amorphous In-Zn oxide (In:Zn = 2:1), In atom (bonded to 5 O; 3.96 Å from the defect) at interstitial H (charge -1; as a hydroxyl; nearest metals Zn at 2.3 Å, In at 2.5 Å, In at 2.7 Å, In at 2.8 Å and In at 2.9 Å) by r²SCAN (remark: such values missed their lab check, which had only other elements; a learned potential made the glass; it may ionize in a larger cell; metals trap two of the electrons, and in HSE06 such forms are almost never as stable as charge +1) -> quadrupole coupling C_Q of ¹¹⁵In -146 MHz, field-gradient asymmetry η 0.38
a-In2O3, In atom (bonded to 5 O; 3.35 Å from the defect) at an O vacancy (charge +2; the missing O was bonded to 3 In; nearest metals In at 2.1 Å, In at 2.2 Å, In at 2.4 Å, In at 2.8 Å and In at 3.3 Å) by HSE06 on r2SCAN geometries (remark: such values missed their lab check, which had only other elements; a learned potential made the glass) -> quadrupole coupling C_Q of ¹¹⁵In 156 MHz
amorphous In-Ga-Zn-O (In:Ga:Zn = 10:1:1), In atom (bonded to 5 O at 2.02 to 2.32 Å), defect-free, quenched sample 7 by LAK on r2SCAN geometries (remark: such values missed their lab check, which had only other elements; a learned potential made the glass) -> quadrupole coupling C_Q of ¹¹⁵In 237 MHz
amorphous In-Zn oxide (In:Zn = 5:1), In atom (bonded to 6 O; to 5 O without the defect; 2.73 Å from the defect) at an O vacancy (charge +2; the missing O was bonded to 3 In and 1 Zn; nearest metals In at 2.2 Å, In at 2.3 Å, Zn at 2.7 Å, In at 2.7 Å and In at 3.4 Å) by r²SCAN (remark: such values missed their lab check, which had only other elements; a learned potential made the glass) -> quadrupole coupling C_Q of ¹¹⁵In 275 MHz, field-gradient asymmetry η 0.87
amorphous oxide of In and Zn in the atomic ratio 1:1, In atom (bonded to 5 O and 1 H; to 6 O without the defect; 2.07 Å from the defect) at an O vacancy holding one H (charge -1; as H on metal; the missing O was bonded to 3 In; nearest metals In at 2.1 Å, In at 2.2 Å, In at 2.3 Å, Zn at 3.1 Å and Zn at 3.2 Å) by HSE06 on r2SCAN geometries (remark: such values missed their lab check, which had only other elements; a learned potential made the glass; it may ionize in a larger cell; metals trap two of the electrons, and in HSE06 such forms are almost never as stable as charge +1; the sign means little, as η is near 1) -> quadrupole coupling C_Q of ¹¹⁵In -131 MHz
amorphous In-Ga-Zn oxide (In:Ga:Zn = 3:1:1), In atom (bonded to 6 O; 3.21 Å from the defect) at an O vacancy (charge +2; the missing O was bonded to 2 In and 1 Ga; nearest metals Ga at 1.7 Å, In at 2.1 Å, In at 2.3 Å, In at 3.2 Å and Ga at 3.3 Å) by r²SCAN (remark: such values missed their lab check, which had only other elements; a learned potential made the glass) -> quadrupole coupling C_Q of ¹¹⁵In -99 MHz, field-gradient asymmetry η 0.76
amorphous In-Ga-Zn-O (In:Ga:Zn = 4:1:1), In atom (bonded to 5 O; 3.34 Å from the defect) at interstitial H (charge +1; as a hydroxyl; nearest metals Ga at 2.7 Å, Ga at 2.7 Å, In at 2.8 Å, In at 2.8 Å and In at 3.0 Å) by r²SCAN (remark: such values missed their lab check, which had only other elements; a learned potential made the glass) -> quadrupole coupling C_Q of ¹¹⁵In 277 MHz, field-gradient asymmetry η 0.55
amorphous oxide of In and Ga in the atomic ratio 2:1, In atom (bonded to 5 O at 2.04 to 2.29 Å), defect-free, quenched sample 5 by r2SCAN with semicore states (remark: such values missed their lab check, which had only other elements; a learned potential made the glass) -> quadrupole coupling C_Q of ¹¹⁵In 271 MHz
amorphous In-Ga oxide (In:Ga = 1:2), In atom (bonded to 6 O at 2.07 to 2.54 Å), defect-free, quenched sample 6 by r2SCAN with semicore states (remark: such values missed their lab check, which had only other elements; a learned potential made the glass) -> quadrupole coupling C_Q of ¹¹⁵In 310 MHz
amorphous In-Ga-Zn oxide (In:Ga:Zn = 1:1:2), In atom (bonded to 6 O; 2.34 Å from the defect) at an O vacancy (charge +2; the missing O was bonded to 2 In and 2 Zn; nearest metals Zn at 1.8 Å, In at 2.3 Å, In at 2.3 Å, Zn at 2.8 Å and Ga at 3.3 Å) by LAK on r2SCAN geometries (remark: such values missed their lab check, which had only other elements; a learned potential made the glass) -> quadrupole coupling C_Q of ¹¹⁵In -246 MHz